Computed values

We ran RPBE on Mo at the coincidence interface of Ru(0001) with bcc Ta(110) (one solute atom per 0.76 nm², matched at 6:5 surface cells, rotated by 19.5°, Ta strained by 0.2% and -1.8%) (remark: not checked against measurements; an idealized interface, with no sites tried inside the Ta) and found that its segregation energy from a substitutional site in bulk Ru (negative if bound) (most stable site) is -0.10 eV.
When Co at the (21-31) twin boundary in hcp Ru (substituting on the most compressed Ru site, one solute atom per 0.93 nm²) is calculated with r²SCAN (remark: this method missed its lab check), the segregation energy from a substitutional site in bulk Ru (negative if bound) is -0.29 eV.
When Co at the Ru(0001)/β-Si3N4(0001) coincidence interface (interfacial solute density of one atom per 1.58 nm², 25:3 surface cells in coincidence at 30°, Si3N4 side strained by 2.6% and 2.6%) is calculated with r²SCAN (remark: not checked against measurements; an idealized interface, with no sites tried inside the Si3N4), the segregation energy from a substitutional site in bulk Ru (negative if bound) (most stable site) is -0.68 eV.
When tungsten at the coincidence-lattice interface between Ru(0001) and the Si-terminated (111) face of cubic 3C-SiC (interfacial solute density of one atom per 0.76 nm², 4:3 surface cells in coincidence at 30°, SiC side strained by 1.4% and 1.4%) is calculated with RPBE (remark: not checked against measurements; an idealized interface, with no sites tried inside the SiC), the segregation energy from a substitutional site in bulk Ru (negative if bound) (most stable site) is -0.28 eV.